Computed values

In4Nb7Mo5O24 in Cm
functional: r2SCAN
formation energy per atom: -2.09 eV atom⁻¹

Ca4Bi2Al8Te13 in I-4
functional: r²SCAN+rVV10
formation energy per atom: -0.76 eV atom⁻¹

Ni7Sc2O10 in P-1
functional: r²SCAN+U
formation energy per atom: -1.89 eV atom⁻¹

Li3Mn3O8 in P4332
functional: r2SCAN
formation energy per atom: -2.07 eV atom⁻¹

Pd18P23S13 in P1
functional: r2SCAN
formation energy per atom: -0.46 eV atom⁻¹

BaSr2Sc6Zr6Sb6S3 in Pmmn
functional: r2SCAN
formation energy per atom: -1.21 eV atom⁻¹

Ni2PdPt2 in R-3m
functional: r2SCAN
formation energy per atom: -0.07 eV atom⁻¹

ordered Sr0.25Ca0.75Mn2O4 in P21/m
functional: r²SCAN+U
formation energy per atom: -2.45 eV atom⁻¹

Bi2TeO6 in Cmce
functional: r2SCAN
formation energy per atom: -1.25 eV atom⁻¹

Ca2CuMoO6 in P21/c
functional: r²SCAN+U
formation energy per atom: -2.36 eV atom⁻¹

Pb8Tb18MnI18 in Cm
functional: r²SCAN+rVV10
formation energy per atom: -1.18 eV atom⁻¹

LiCu4O5 in I4/m
functional: PBEsol
formation energy per atom: -0.75 eV atom⁻¹

SrCaN in R-3m
functional: vdW-DF-cx
formation energy per atom: -0.77 eV atom⁻¹

uranium mononitride in R-3m
functional: r²SCAN+rVV10
formation energy per atom: -1.55 eV atom⁻¹
experiment: UN (Fm-3m): formation enthalpy = -290.5 kJ/mol (calorimetry)

LiCaAlN2 in Pmc21
functional: r2SCAN
formation energy per atom: -1.11 eV atom⁻¹

KNb2O4 in Pmma, treated as non-magnetic
functional: r2SCAN
formation energy per atom: -2.56 eV atom⁻¹

K10H(CH3)(CN2)4 in P-1
functional: r²SCAN+rVV10
formation energy per atom: -0.52 eV atom⁻¹

LiLa2CoO6 in I4/m
functional: r2SCAN
formation energy per atom: -2.59 eV atom⁻¹

BaBi6O4(PO4)4 in P-1
functional: HSE06
formation energy per atom: -1.96 eV atom⁻¹

Rb7CaSbTe3 in Immm
functional: r²SCAN+rVV10
formation energy per atom: -1.08 eV atom⁻¹

CsSiAsTe in P-43m
functional: r2SCAN
formation energy per atom: -0.54 eV atom⁻¹

Ba8Ca2V6O25 in P3
functional: r2SCAN
formation energy per atom: -3.11 eV atom⁻¹

Ba16CuAl6TaSb8S40 in Cm
functional: HSEsol
formation energy per atom: -1.51 eV atom⁻¹

Ca5Ag2N4 in P4/ncc
functional: r2SCAN
formation energy per atom: -0.69 eV atom⁻¹